Calculated properties

* Cu$_2$SnTaTe$_5$ [P2/c, #13]: r2SCAN+rVV10 density 6.85 g/cm³, energy above competing phases 47 meV/atom, cohesive energy 3.87 eV/atom, states at Fermi level 0.18 per eV per atom
* Ni2SiO5 [P-1]: r2SCAN+U density 4.83 g/cm³, energy above competing phases 108 meV/atom
* LaMg$_2$Pt [Cmcm, #63], no spin: r²SCAN density 6.79 g/cm³, cohesive energy 4.01 eV/atom, states at Fermi level 0.516 per eV per atom
* C$_2$In [Immm, #71]: r2SCAN+rVV10 density 4.56 g/cm³, energy above competing phases 229 meV/atom, cohesive energy 5.79 eV/atom, states at Fermi level 0.16 per eV per atom
* cubic manganese nickel carbide Mn3NiC [Pm-3m, #221]: r²SCAN density 6.63 g/cm³, energy above competing phases 133 meV/atom, cohesive energy 4.42 eV/atom, states at Fermi level 0.49 per eV per atom
* F$_8$SeSi [P$\bar{1}$, #2]: r2SCAN+rVV10 density 3.24 g/cm³, energy above competing phases -20 meV/atom, cohesive energy 4.10 eV/atom
* AlO$_3$Sb [Pcca, #54]: r2SCAN+rVV10 density 5.18 g/cm³, cohesive energy 5.34 eV/atom
* Co$_3$SiW$_2$ [P6$_3$/mmc, #194]: r²SCAN density 13.40 g/cm³, energy above competing phases 24 meV/atom, cohesive energy 5.97 eV/atom, states at Fermi level 0.88 per eV per atom
* Cu$_2$O$_6$W [P4$_2$/mnm, #136]: r2SCAN+U density 7.33 g/cm³, energy above competing phases 166 meV/atom
* Cu$_3$LiO$_4$ [C2/m, #12]: r2SCAN+U density 5.60 g/cm³, energy above competing phases 54 meV/atom
* Cu2NiO3 [Pmmn]: r2SCAN+U+rVV10 density 6.73 g/cm³, energy above competing phases 29 meV/atom
* Cr2SiBi [P4/nmm]: r2SCAN+rVV10 density 8.16 g/cm³, energy above competing phases 127 meV/atom, cohesive energy 3.75 eV/atom, states at Fermi level 0.28 per eV per atom
* LaF [I4/mmm]: r²SCAN density 6.23 g/cm³, energy above competing phases 208 meV/atom, cohesive energy 5.20 eV/atom, states at Fermi level 0.24 per eV per atom
* B$_3$CuNb$_5$ [C2/m, #12]: r²SCAN density 7.96 g/cm³, energy above competing phases 46 meV/atom, cohesive energy 6.62 eV/atom, states at Fermi level 0.33 per eV per atom
* Mn$_3$SiTi$_2$ [R$\bar{3}$m, #166]: r²SCAN density 5.91 g/cm³, states at Fermi level 0.582 per eV per atom
* MgNi2GeO5 [Imma]: r2SCAN+U density 5.43 g/cm³
* AlMnSi$_2$ [C2/m, #12]: r²SCAN density 3.56 g/cm³, energy above competing phases 143 meV/atom, cohesive energy 4.13 eV/atom, states at Fermi level 0.26 per eV per atom
* AlGaSe$_2$Te [Cc, #9]: r2SCAN+rVV10 density 4.76 g/cm³, energy above competing phases 55 meV/atom, cohesive energy 3.63 eV/atom
* GeSc$_3$Se$_2$ [Immm, #71]: r²SCAN density 4.90 g/cm³, energy above competing phases -19 meV/atom, cohesive energy 5.11 eV/atom, states at Fermi level 0.31 per eV per atom
* CoGa$_2$ [Fm$\bar{3}$m, #225]: LDA density 7.81 g/cm³, energy above competing phases 122 meV/atom, states at Fermi level 0.66 per eV per atom
* GeO$_3$Zn$_2$ [P2$_1$/c, #14]: r²SCAN density 5.21 g/cm³, energy above competing phases 186 meV/atom, cohesive energy 3.94 eV/atom
* IInNi$_3$O$_8$ [P$\bar{1}$, #2]: r2SCAN+U density 5.54 g/cm³, energy above competing phases 295 meV/atom
* MnFe2NiGe2 [P-3m1]: r²SCAN density 8.44 g/cm³, energy above competing phases 126 meV/atom, cohesive energy 4.24 eV/atom, states at Fermi level 0.52 per eV per atom
* B$_2$GaSc$_2$ [P$\bar{3}$m1, #164]: r²SCAN density 4.19 g/cm³, energy above competing phases 237 meV/atom, cohesive energy 5.23 eV/atom, states at Fermi level 0.61 per eV per atom
* Y2RuO7 [Cm]: r2SCAN+rVV10 density 4.53 g/cm³, energy above competing phases 84 meV/atom, cohesive energy 5.87 eV/atom, states at Fermi level 0.17 per eV per atom
* Ca3Co5AlSi6 [Imm2]: r²SCAN density 4.42 g/cm³, cohesive energy 4.56 eV/atom, states at Fermi level 0.403 per eV per atom
* As$_6$Ba$_4$BiMn$_6$Sb [P4mm, #99]: r²SCAN density 6.01 g/cm³, energy above competing phases 30 meV/atom, cohesive energy 3.69 eV/atom, states at Fermi level 0.15 per eV per atom
* MgO$_6$SbTa [Pbcn, #60]: r2SCAN+rVV10 density 7.05 g/cm³, energy above competing phases 10 meV/atom, cohesive energy 5.93 eV/atom
* Mn6MoReN8 [F-43m]: r²SCAN density 6.20 g/cm³, energy above competing phases 31 meV/atom, cohesive energy 4.94 eV/atom, states at Fermi level 0.35 per eV per atom
* Au$_4$Ni [R$\bar{3}$m, #166]: r²SCAN density 17.13 g/cm³, cohesive energy 3.60 eV/atom, states at Fermi level 0.417 per eV per atom
* MgSi2Se5 [Cmcm]: r2SCAN+rVV10 density 3.89 g/cm³, energy above competing phases 38 meV/atom, cohesive energy 3.84 eV/atom
* Al$_2$Ga$_2$SiW$_2$ [C2/m, #12]: r²SCAN density 9.51 g/cm³, energy above competing phases 116 meV/atom, cohesive energy 4.84 eV/atom, states at Fermi level 0.05 per eV per atom